At the PBE level, Ru3Ta2Ti (space group P-3m1) shows a mean atomic volume of 15.6 A^3/atom.